Simulation summary

We ran r²SCAN+rVV10 with HSE06 band edges on cubic InP(111)B on hexagonal SrIn2P2(0001), lattice match 2 and found that its VBO (film − the substrate) is -0.518 eV and its CBO (film − the substrate) is -0.138 eV.
We ran r²SCAN+rVV10 with HSE06 band edges on tetragonal AgAlSe2(110) on cubic Ge(111) and found that its VBO (film − the substrate) is -1.60 eV and its CBO (film − the substrate) is 0.0394 eV.
We ran r²SCAN+rVV10 with HSE06 band edges on tetragonal CuPN2(110) on orthorhombic Cu2CdSiS4(010) and found that its VBO (film − the substrate) is -0.0388 eV and its CBO (film − the substrate) is 0.892 eV.
When P2/c GdTaO4(11-1) on P63mc ZnS(10-10) [4H polytype] is calculated with r²SCAN+rVV10 with HSE06 band edges (remark: 4f levels left out), the VBO (film − the substrate) is -2.02 eV and the CBO (film − the substrate) is 0.139 eV.
We ran r²SCAN+rVV10 with HSE06 band edges on tetragonal AgGaSe2(101) on tetragonal AlInAs2(100) [zincblende (110)] and found that its VBO (film − the substrate) is -0.291 eV and its CBO (film − the substrate) is -0.300 eV.
We ran r²SCAN+rVV10 with HSE06 band edges on rhombohedral CdCl2(0001) on trigonal CaSb2O6(10-11) and found that its VBO (film − the substrate) is 0.248 eV and its CBO (film − the substrate) is 0.305 eV.
We ran r²SCAN+rVV10 with HSE06 band edges on tetragonal Sr4As2O(001) on cubic CdO(100) and found that its VBO (film − the substrate) is 1.66 eV and its CBO (film − the substrate) is 2.53 eV.
We ran r²SCAN+rVV10 with HSE06 band edges on I41/a ZrGeO4(001) on Fm-3m BaS(100) and found that its VBO (film − the substrate) is -2.49 eV and its CBO (film − the substrate) is 0.268 eV.